Calculated properties

O vacancy in the interfacial region of orthorhombic Hf0.5Zr0.5O2(100) on amorphous SiO2, 0.4 Å into the orthorhombic Hf0.5Zr0.5O2 from interface 2, at a site bonded to 1 Hf + 1 Zr, Fermi level at the VBM of orthorhombic Hf0.5Zr0.5O2, against O2 molecules; r2SCAN (remark: one site in one model; not checked against measurements); formation energy (charge +2): -1.03 eV; formation energy (charge +1): 2.80 eV; formation energy (charge 0): 6.56 eV
CH3CHCH adsorbed on Mo(111); rev-vdW-DF2 (remark: this method missed its lab check); formation energy (against CH4(g) and H2(g)): 1.75 eV
CH3C(CH2)NCHC on the Si-terminated (111) surface of NiSi2; optB88-vdW//rev-vdW-DF2 (remark: the same calculation in rev-vdW-DF2 missed its lab check); formation energy (against CH4(g), NH3(g) and H2(g)): 5.93 eV
CF2C(O)CHC(CF)O adsorbed on Cu(111); r2SCAN+rVV10//rev-vdW-DF2 (remark: the same calculation in rev-vdW-DF2 missed its lab check); formation energy (against H2O(g), CH4(g), HF(g) and H2(g)): 11.15 eV